First-principles data

[DFT (PBE)] NiPt (10-10) (space group R-3m, rhombohedral), 4.7 Å thick film: surface energy per unit area = 1.87 J m⁻²